Computed values

LDA run on Ta4NiSi (P4/nbm, No. 125) finished: magnetic moment per atom = 0.00 Bohr magnetons per atom
r2SCAN+D4 run on AuIrTe4 (P-3m1) finished: magnetic moment per atom = 0.00 Bohr magnetons per atom
r2SCAN run on AcB6 (Im-3m, No. 229) finished: magnetic moment per atom = 0.00 Bohr magnetons per atom
r2SCAN+rVV10 run on CsK2As7P4 (P-1, No. 2) finished: magnetic moment per atom = 0.00 Bohr magnetons per atom